An O atom (in C6H18N3O3Zr; bonded to H and O; donating an H bond to O) of the adsorbed product of the step O-Zr(NMe2)3* + O3 → O-Zr(NMe2)2(NMeCH2-OOOH)* (earlier: Zr(NMe2)4 binds at O-H and loses NMe2 as HNMe2) on (101) face of alpha-cristobalite SiO2 carrying 4.9 hydroxyls per square nanometre as single silanols (adsorbed at an areal density of 0.61/nm²) was studied in r2SCAN ΔSCF on r2SCAN+rVV10 geometries (remark: not checked against measurements; the product may have lower forms), where its initial-state term of ΔEB(O 1s) relative to O bonded to O in gaseous O3 equals -1.02 eV. Within r2SCAN ΔSCF on r2SCAN+rVV10 geometries, a surface O atom (bonded to 2 La, and to Ta of the adsorbate; 0.1 Å above the adsorbate-free surface's top heavy atom) beside the adsorbed product of the step O-H* + Ta(NMe2)5 → O-Ta(NMe2)4* + HNMe2 on hydroxylated hexagonal La2O3(0001), with 10.0 OH per nm² (coverage 0.83 per nm²) (remark: its lab check passed, but had no case like this; one of several forms of this termination; the surface is metastable, as it has a lower form; the substrate's O line converged slowly; the product may have lower forms) is found to have a ΔBE_initial(O 1s) vs. substrate peak of 0.63 eV.